{"formula": "initially clean amorphous HfO₂ after adsorption of 7.5 HF/nm²", "case": "lateral cell area of 1.20 nm²", "xc": "r²SCAN+rVV10", "remark": "a rebuilt layer, which a real surface needn't reach; one patch of a glass that a learned potential made", "number of broken back bonds per cell": 5}
{"formula": "initially unpassivated AlN(10-10) with fluorine adsorbed to an areal density of 2.2 atoms/nm²", "case": "lateral cell area of 0.93 nm²", "xc": "r²SCAN+rVV10", "number of broken back bonds per cell": 0.0}
{"formula": "Mo(100) surface carrying 10.1 adsorbed nitrogen atoms per nm², with no termination before adsorption", "case": "lateral cell area of 0.79 nm²", "xc": "r²SCAN+rVV10", "remark": "a rebuilt layer, which a real surface needn't reach; r2SCAN+rVV10's magnetism here may be an artefact", "number of broken back bonds per cell": 4}
{"formula": "initially bare Cu(110), after adsorbing 22.3 H per nm²", "case": "0.72 nm² cell", "xc": "r²SCAN+rVV10", "number of broken back bonds per cell": 0.0}
{"formula": "initially clean anatase TiO₂(101) after adsorption of 1.7 HCl/nm²", "case": "lateral cell area of 1.16 nm²", "xc": "r²SCAN+rVV10", "number of broken back bonds per cell": 0.0}
{"formula": "rearranged form of α-cristobalite SiO2(101) with NH2, after replacing 4.9 NH2 per nm² by Cl", "case": "lateral cell area of 1.63 nm²", "xc": "r²SCAN+rVV10", "remark": "the surface is metastable, as it has a lower form", "number of broken back bonds per cell": 0.0}
{"formula": "Si0.5Ge0.5(100)-(2×1), with one H on each dimer atom, after adsorbing 3.3 O per nm²", "case": "1.23 nm² cell", "xc": "r²SCAN+rVV10", "remark": "a rebuilt layer, which a real surface needn't reach; one random arrangement of the alloy", "number of broken back bonds per cell": 4}
{"formula": "hydroxylated bixbyite In₂O₃(111) (3.4 bridging OH nm⁻²) after exchange of 0.6 OH nm⁻² for Cl", "case": "lateral cell area of 1.78 nm²", "xc": "r²SCAN+rVV10", "number of broken back bonds per cell": 0.0}
{"formula": "initially clean (10-10) facet of wurtzite-phase ZnO with HBr adsorbed to an areal density of 3.0 × 10¹⁴ cm⁻²", "case": "lateral cell area of 1.34 nm²", "xc": "r²SCAN+rVV10", "number of broken back bonds per cell": 0.0}
{"formula": "restructured amorphous Al₂O₃ surface bearing OH groups following uptake of 3.6 HF per nm²", "case": "lateral cell area of 1.11 nm²", "xc": "r²SCAN+rVV10", "remark": "a rebuilt layer, which a real surface needn't reach; one patch of a glass that a learned potential made", "number of broken back bonds per cell": 3}
{"formula": "Si(100)-(2×1), with one H on each dimer atom, after adsorbing 1.7 HCl per nm²", "case": "1.18 nm² cell", "xc": "r²SCAN+rVV10", "remark": "a rebuilt layer, which a real surface needn't reach", "number of broken back bonds per cell": 2}
{"formula": "a rearranged form of fluorinated monoclinic ZrO2(-111), with F, after replacing 3.0 O per nm² by 2 F each", "case": "1.33 nm² cell", "xc": "r²SCAN+rVV10", "remark": "a rebuilt layer, which a real surface needn't reach", "number of broken back bonds per cell": 5}
{"formula": "initially bare RuAl(110), after adsorbing 16.0 O per nm²", "case": "1.00 nm² cell", "xc": "r²SCAN+rVV10", "remark": "a rebuilt layer, which a real surface needn't reach; r2SCAN+rVV10's magnetism here may be an artefact", "number of broken back bonds per cell": 69}
{"formula": "initially bare Al(111), after adsorbing 29.0 F per nm²", "case": "0.83 nm² cell", "xc": "r²SCAN+rVV10", "remark": "a rebuilt layer, which a real surface needn't reach", "number of broken back bonds per cell": 46}